Simulation summary

compound; system; method; remark; result
periodic stack of TiO2 and HfO2 (001) layers sharing one rutile lattice; 3 and 3 cation planes in turn, stress-free, space group Pm, the ideal rutile cell's axes a ≤ b, single domain at 0 K and fixed strain; GGA-PBEsol; "the same calculation in r2SCAN+rVV10 missed its lab check; functionals give different space groups; the cell is polar, so this may be a frozen ferroelectric's response; undoped rutile TiO2 comes out much too soft"; "relative permittivity perpendicular to the layers, evaluated between ±1 MV/cm 68.8; polarization change ΔP⊥ under 1 MV/cm applied normal to the layers 6.00 μC cm⁻²; energy stored per unit volume at 1 MV/cm along the layer normal 2.97 J/cm³"
perovskite-type CaZrO3; (001) film at -3% biaxial strain, space group P21/m, pseudocubic axes a ≤ b, single domain at 0 K and fixed strain; GGA-PBEsol; not checked against measurements; "out-of-plane differential permittivity averaged over fields from −1 to +1 MV/cm 48.1; out-of-plane ΔP at 1 MV/cm 4.17 μC cm⁻²; dielectric energy storage density under a field of 1 MV/cm perpendicular to the film 2.04 J/cm³"